First-principles data

NH₂/NH-terminated amorphous Si₃N₄ (4.3 NH₂/nm², 4.3 NH/nm²), reaction N-H* + HfCp(NMe2)3 → N-Hf(NMe2)3* + CpH (HfCp(NMe2)3 = (cyclopentadienyl)tris(dimethylamido)hafnium), 1.16 nm² cell, gas at 10 Pa / transition-state theory on ωB97M-V//r2SCAN+rVV10 (remark: r2SCAN+rVV10 missed its lab check on sticking probabilities; a lower, reacted state exists; crowded by its periodic images; its edge-sharing tetrahedra may be unusually reactive; one patch of a glass that a learned potential made; the slab has a lower form; with estimated vibrations) / log10(k/s⁻¹) from the adsorbed state at 250 °C: -3.6
bare tungsten(110), reaction [C4H9S]* + W(CO)6 → [C4H9S]W(CO)5* + CO at a full inhibitor layer of butanethiol (bound by BuSH → C4H9S* + ½ H2; 6.1 per nm²), 1.48 nm² cell, gas at 10 Pa / transition-state theory on r2SCAN+rVV10 (remark: not checked against measurements; a higher saddle may lie on the way; from a constrained structure, not a true saddle; other bonds change too; the true top may be higher; with estimated vibrations) / log10 of the net turnover frequency in s⁻¹ at 150 °C, neglecting competing reactions: -33.3 / log10 of the net turnover frequency in s⁻¹ at 250 °C, neglecting competing reactions: -27.7 / log10 of the net turnover frequency in s⁻¹ at 350 °C, neglecting competing reactions: -23.8
bare TiN(100), reaction Mo(CO)6 → Mo(CO)5* + CO* at a full inhibitor layer of ethanol (bound by EtOH → C2H5O* + ½ H2; 6.7 per nm²), 1.78 nm² cell / optB88-vdW//r2SCAN+rVV10 (remark: not checked against measurements; from a constrained structure, not a true saddle; its electronic state is in doubt) / E_TS − E_IS, with the adsorbed state as initial state (IS): 1.89 eV
amorphous HfO2 with 6.7 OH per nm², reaction Hf(NMe2)4 → HfC8H24N4(H)* (in which the surface's O-H bond parts, with what it took from the surface in brackets; Hf(NMe2)4 = tetrakis(dimethylamido)hafnium) at a full inhibitor layer of benzoic acid (bound by PhCOOH + OH* → C7H5O2* + H2O; 5.0 per nm²), less one molecule per cell,, 1.19 nm² cell, gas at 10 Pa / transition-state theory on r2SCAN+rVV10 (remark: not checked against measurements; from a constrained structure, not a true saddle; one patch of a glass that a learned potential made; with estimated vibrations) / k_B T² d ln k/dT for the reaction from the adsorbed state at 250 °C: 1.35 eV / log10 A (s⁻¹), reaction from the adsorbed state, 250 °C: 9.9 / log10(k/s⁻¹) from the adsorbed state at 250 °C: -3.1 / log10(k_−1/s⁻¹) for the reverse step at 250 °C: 7.7 / log10 of the forward turnover frequency in s⁻¹ at 250 °C, neglecting the reverse reaction: -11.9
a-Al₂O₃ (7.2 OH/nm²), reaction GaCl3 → GaCl2* + Cl* at a full inhibitor layer of aniline (bound by aniline + OH* → C6H6N* + H2O; 4.5 per nm²), less one molecule per cell,, 1.11 nm² cell / optB88-vdW//r2SCAN+rVV10 (remark: not checked against measurements; one patch of a glass that a learned potential made; the slab has a lower form; the top may be a constrained point on the way into the layer) / E_TS relative to the separated reactants: -0.99 eV / ΔE‡ shift of the TS level by the inhibitor (inhibited − uninhibited, best site on each): 0.65 eV
disordered RuO₂ on Ru(0001) with an OH density of 3.8 nm⁻² (ruthenium native-oxide model), MoCl5 adsorbed on a full inhibitor layer of butanethiol (bound by BuSH + OH* → C4H9S* + H2O; 3.8 per nm²), 1.57 nm² cell, gas at 10 Pa / transition-state theory on r2SCAN+rVV10 (remark: not checked against measurements; one patch of a glass that a learned potential made; the adsorbed precursor is ionized, so this holds only at about one per cell; with estimated vibrations) / log10 θ_mol,eq (fractional, non-reactive) at 400 °C: -4.1
amorphous SiO2 with 4.1 OH per nm², reaction O-H* + Ru(EtCp)2 → O-Ru(EtCp)* + EtCpH (Ru(EtCp)2 = bis(ethylcyclopentadienyl)ruthenium) at a full inhibitor layer of octylphosphonic acid (bound by OctPO3H2 + OH* → PC8H18O3* + H2O; 4.1 per nm²), less one molecule per cell,, 1.45 nm² cell / optB88-vdW//r2SCAN+rVV10 (remark: not checked against measurements; from a constrained structure, not a true saddle; one patch of a glass that a learned potential made; the reference layer relaxed to a lower form; the slab has a lower form) / E_TS relative to the separated reactants: 2.42 eV / E_TS − E_IS, with the adsorbed state as initial state (IS): 3.43 eV
amorphous MoO3 with 4.1 OH per nm² (a model of molybdenum's native oxide), tetrakis(dimethylamido)hafnium adsorbed on a full inhibitor layer of pyridine (bound by pyridine → C5H4N* + H*; 2.0 per nm²), less one molecule per cell,, 1.46 nm² cell / optB88-vdW//r2SCAN+rVV10 (remark: not checked against measurements; one patch of a glass that a learned potential made) / molecular E_ads, negative for exothermic adsorption: -1.52 eV
bare copper(100), reaction Ru(tmm)(CO)3 → C7H5O3Ru* + H* (by C-H scission; Ru(tmm)(CO)3 = tricarbonyl(trimethylenemethane)ruthenium), 1.01 nm² cell / r2SCAN+rVV10 (remark: this method missed its lab check on barriers; the adsorbed molecule has a nearly broken bond) / E_TS − E_IS, with the adsorbed state as initial state (IS): 1.67 eV
amorphous WO₃ with 4.1 OH/nm² (model of the native oxide on W), reaction C4H10O3P* + H2 → BuPO3H2 + H* at a full inhibitor layer of butylphosphonic acid (bound by BuPO3H2 + OH* → PC4H10O3* + H2O; 1.4 per nm²), 1.46 nm² cell / HSE06-D3(BJ)//r2SCAN+rVV10 (remark: r2SCAN+rVV10 missed its lab check on layers' densities and losses; one patch of a glass that a learned potential made) / reaction energy with the products still adsorbed, referenced to the separated reactants: 0.94 eV
Si(100)-(2×1), with one NH2 and one H on each dimer, and every NH2 on the same side of the row, reaction [C4H9S]* + HfCl4 → Cl* + [C4H9S]HfCl3 at a full inhibitor layer of butanethiol (bound by BuSH + NH2* → C4H9S* + NH3; 3.4 per nm²), 1.18 nm² cell, gas at 10 Pa / transition-state theory on ωB97M-V//r2SCAN+rVV10 (remark: not checked against measurements; an unconfirmed saddle; with estimated vibrations) / k_B T² d ln k/dT for the reaction from the adsorbed state at 250 °C: 1.44 eV / log10(k/s⁻¹) from the adsorbed state at 250 °C: -0.8 / log10(k_−1/s⁻¹) for the reverse step at 250 °C: 6.8 / log10 of the probability of reaction per gas-surface collision at 250 °C: -8.7
bare TiSi₂(001) in the C54 phase, reaction Hf(MeCp)2Me2 → C14H19Hf* + H* (by C-H scission; Hf(MeCp)2Me2 = dimethylbis(methylcyclopentadienyl)hafnium), 1.57 nm² cell, gas at 10 Pa / transition-state theory on rev-vdW-DF2//r2SCAN+rVV10 (remark: this method missed its lab check on sticking probabilities; the slab has a lower form) / log10 of the probability of reaction per gas-surface collision at 250 °C: 0.0
bare ruthenium(0001), reaction Ru(acac)2(CO)2 → Ru(acac)(CO)2* + acac* (Ru(acac)2(CO)2 = bis(acetylacetonato)dicarbonylruthenium) at a full inhibitor layer of butanethiol (bound by BuSH → C4H9S* + ½ H2; 5.7 per nm²), 1.57 nm² cell / rev-vdW-DF2//r2SCAN+rVV10 (remark: not checked against measurements; a structure isn't fully relaxed; a surface atom is drawn up, over an unknown barrier; from a constrained structure, not a true saddle) / E_TS relative to the separated reactants: 7.63 eV / E_TS − E_IS, with the adsorbed state as initial state (IS): 8.15 eV / ΔE‡ shift of the TS level by the inhibitor (inhibited − uninhibited, best site on each): 10.36 eV
(0001) surface of wurtzite CoO bearing 5.7 bridging OH groups per square nanometre, representing cobalt native oxide, bis(dimethylamino)dimethylsilane adsorbed, 1.40 nm² cell / HSE06-D3(BJ)//r2SCAN+rVV10 (remark: not checked against measurements; includes a rearrangement of the surface) / molecular E_ads, negative for exothermic adsorption: -0.97 eV
amorphous Ta2O5 with 4.7 OH per nm², carrying the product of O-H* + Mo(C6H6)2 → O-Mo(C6H6)(C6H6·H)*, reaction Mo(C6H6)(C6H6·H)* + H2 → MoH(C6H6)* + C6H6·H2, 1.27 nm² cell, gas at 10 Pa / transition-state theory on rev-vdW-DF2//r2SCAN+rVV10 (remark: not checked against measurements; one patch of a glass that a learned potential made; the slab has a lower form; with estimated vibrations) / Arrhenius activation energy for desorption of the gaseous product at 250 °C: 1.87 eV / log10 of the desorption rate constant of the gaseous product in s⁻¹ at 250 °C: 0.8
bare molybdenum(110), (1,3-cyclohexadiene)(p-cymene)ruthenium adsorbed, 1.12 nm² cell, gas at 10 Pa / transition-state theory on optB88-vdW//r2SCAN+rVV10 (remark: not checked against measurements; crowded by its periodic images; the adsorbed molecule has a nearly broken bond) / log10 θ_mol,eq (fractional, non-reactive) at 250 °C: 0.0
AlN(0001), with NH2 on three in four of the top Al atoms and NH3 on the rest, carrying the product of N-H* + RuCp2 → N-Ru(C5H5)* + CpH, reaction Ru(C5H5)* + H2 → RuH* + CpH, 1.00 nm² cell / rev-vdW-DF2//r2SCAN+rVV10 (remark: not checked against measurements; a structure isn't fully relaxed; the polar slab has an unscreened field; the reference surface relaxed to a lower form) / energy of the separated products relative to the separated reactants: 3.29 eV / desorption energy of the gaseous by-product: 2.26 eV
bare rhodium(111), reaction Hf(NMe2)4 → Hf(NMe2)3* + NMe2* (Hf(NMe2)4 = tetrakis(dimethylamido)hafnium) at a full inhibitor layer of butanethiol (bound by BuSH → C4H9S* + ½ H2; 7.0 per nm²), 0.99 nm² cell / rev-vdW-DF2//r2SCAN+rVV10 (remark: not checked against measurements; a structure isn't fully relaxed; a surface atom is drawn up, over an unknown barrier; its electronic state is in doubt; r2SCAN+rVV10's magnetism here may be an artefact; the top may be a constrained point on the way into the layer) / E_TS relative to the separated reactants: 4.89 eV / ΔE‡ shift of the TS level by the inhibitor (inhibited − uninhibited, best site on each): 7.39 eV
clean TiC(100), reaction Ru(dmbd)(CO)3 → C9H9O3Ru* + H* (by C-H scission; Ru(dmbd)(CO)3 = tricarbonyl(2,3-dimethylbutadiene)ruthenium), 1.21 nm² cell, gas at 10 Pa / transition-state theory on rev-vdW-DF2//r2SCAN+rVV10 (remark: this method missed its lab check on sticking probabilities; with estimated vibrations) / log10(k/s⁻¹) from the adsorbed state at 250 °C: 1.0
hydroxylated wurtzite ZnO(0001), with 5.6 bridging OH per nm², reaction O-H* + RuCp2 → O-Ru(C5H5)* + CpH (RuCp2 = bis(cyclopentadienyl)ruthenium), 1.08 nm² cell, gas at 10 Pa / transition-state theory on rev-vdW-DF2//r2SCAN+rVV10 (remark: this method missed its lab check on sticking probabilities; the polar slab has an unscreened field) / log10 of the net turnover frequency in s⁻¹ at 150 °C, neglecting competing reactions: -14.3 / log10 of the net turnover frequency in s⁻¹ at 250 °C, neglecting competing reactions: -11.7 / log10 of the net turnover frequency in s⁻¹ at 350 °C, neglecting competing reactions: -9.9 / log10 of the net turnover frequency in s⁻¹ at 450 °C, neglecting competing reactions: -8.6
bare cubic TaN(100), distorted, reaction C2H3O2* → CH3* + CO2 at a full inhibitor layer of acetic acid (bound by AcOH → C2H3O2* + ½ H2; 5.2 per nm²), 1.54 nm² cell / rev-vdW-DF2//r2SCAN+rVV10 (remark: r2SCAN+rVV10 missed its lab check on layers' densities and losses; the ideal slab's distortion is peculiar to this cell) / ΔE_rxn to the adsorbed products: 2.08 eV
hydroxylated hexagonal La2O3(0001), with 10.0 OH per nm², reaction [C4H9S]* + MoCl5 → Cl* + [C4H9S]MoCl4 at a full inhibitor layer of butanethiol (bound by BuSH + OH* → C4H9S* + H2O; 5.8 per nm²), 1.20 nm² cell / rev-vdW-DF2//r2SCAN+rVV10 (remark: not checked against measurements; other bonds change too; the slab has a lower form; the surface has many forms, and lower ones may exist) / reaction energy with the products still adsorbed, referenced to the separated reactants: -1.54 eV / energy of the separated products relative to the separated reactants: -0.87 eV
clean NiAl(110), reaction [C4H9S]* + Ru(EtCp)2 → EtCp* + [C4H9S]Ru(EtCp) (Ru(EtCp)2 = bis(ethylcyclopentadienyl)ruthenium) at a full inhibitor layer of butanethiol (bound by BuSH → C4H9S* + ½ H2; 6.5 per nm²), 0.92 nm² cell, gas at 10 Pa / transition-state theory on optB88-vdW//r2SCAN+rVV10 (remark: not checked against measurements; a surface atom is drawn up, over an unknown barrier; an inhibitor lifts off the surface, over an unknown barrier; crowded by its periodic images; from a constrained structure, not a true saddle; with estimated vibrations) / log10(k/s⁻¹) from the adsorbed state at 250 °C: -27.7